Calculated properties

Crystal	Symmetry	Theory	Energy offset between the first and second valence bands [eV]
Li4CeO4	Cmcm	r2SCAN	0.19
RuAl2	Fddd	r2SCAN	1.08
C17H12ClN3O5	P-1	r2SCAN+rVV10	0.00
RbKAgAs	Ama2	r2SCAN+rVV10	0.20
Ba3Sc2Ge4O14	C2	r2SCAN	0.22
CaLu2O4	Pnma	r2SCAN	0.00
Cs2ZnSe2	Ibam	r2SCAN+rVV10	0.01
AgF	P6_3/mcm	r2SCAN	0.00
yttrium scandium gallium garnet (Y3Sc2Ga3O12)	-	r2SCAN	0.00
Tl2Sn2S5	C2/c	r2SCAN+rVV10	0.08
Ag2HgSnSeS3	Cm	r2SCAN+rVV10	0.03
Rb2Li2ZrTe4	C222	r2SCAN+rVV10	0.84
KNa2At3	I4/mmm	r2SCAN+rVV10	0.00
Bi2MgO4	P4_2/mbc	r2SCAN	0.00
RbBi2(SeO3)F5	P21/c	r2SCAN	0.34
Rb3K4AgCl8	C2/m	r2SCAN+rVV10	0.28
Ra3Y2MoO9	P-3m1	r2SCAN	0.00
KTlCdCl6	P312	r2SCAN+rVV10	0.00
C3H4CdIN3S	P2_1/c	r2SCAN+rVV10	0.00
CsLiHg2Cl6	R-3	r2SCAN+rVV10	0.00
C19H13N3	P-1	r2SCAN+rVV10	0.20
La2YAuTe5	Cmc21	r2SCAN+rVV10	0.49
Ca2InTaO6	P2_1/c	r2SCAN	0.00
RbMgSbS3	P2_1/m	r2SCAN+rVV10	0.00
C10H8N2S2	P2_1/c	r2SCAN+rVV10	0.00
C16H12O5S	P-1	r2SCAN+rVV10	0.22
C6H7IO3	P2_1	r2SCAN+rVV10	0.15
Y2HfO5	P2_1/c	r2SCAN	0.00
Ge3O4	P4_2/mbc	r2SCAN	0.00
Cd4B6O13	I-43m	r2SCAN	0.00
CaSiN2	Cmce	r2SCAN	0.20
RbBeInF6	P2_1/m	r2SCAN	0.00